- monoclinic Al2In6N5As3 in Cm, monoclinic: PET-OMat-S (machine-learned potential) lowest zone-centre optic mode frequency (negative when imaginary) 41.54 1/cm
- orthorhombic intermetallic SrIn4AgPd2 in Immm, orthorhombic: PET-OMat-S (machine-learned potential) lowest zone-centre optic mode frequency (negative when imaginary) 39.09 1/cm
- tetragonal MgVGe (magnesium vanadium germanide) in P4/nmm, tetragonal, at 4 gigapascals: r2SCAN lowest zone-centre optic mode frequency (negative when imaginary) 135.0 1/cm
- InNiSn in P42/mmc: PET-OMat-S (machine-learned potential) lowest zone-centre optic mode frequency (negative when imaginary) 23.95 1/cm